low-density a-InGaZnO4 (ρ = 5.53 g/cm³), O atom (of a hydroxyl; neighbours Zn at 1.96 Å (which has 5 O), In at 2.14 Å (5 O); H at 0.987 Å; 0.99 Å from the defect) at interstitial H (charge -1; as a hydroxyl; nearest metals Zn at 2.3 Å, In at 2.6 Å, Zn at 2.9 Å, In at 2.9 Å and Ga at 2.9 Å) by HSE06 ΔSCF on r2SCAN geometries (remark: a learned potential made the glass; metals trap two of the electrons, and in HSE06 such forms are almost never as stable as charge +1; without the cell's charged background, about 0.2 eV higher per unit of positive charge) → EB(O 1s) − ⟨EB(O 1s, defect-free film)⟩ 0.67 eV